| Compound | Case | Functional | Remark | E_seg,min (from a bulk Cu substitutional site, negative if bound) [eV] |
|---|---|---|---|---|
| Cu Σ5 (001) twist GB (fcc) with Ru | Γ = 1/0.64 atoms/nm² | r²SCAN | this method missed its lab check | -0.09 |
| Bi segregant at the Ta-terminated Cu(111)/WC-type TaN(0001) coincidence interface | 0.66 nm² of interface per solute atom, surface cell ratio 4:3, relative rotation 30°, residual TaN strain -0.6% / -0.6% | r²SCAN | not checked against measurements; an idealized interface, with no sites tried inside the TaN | -0.12 |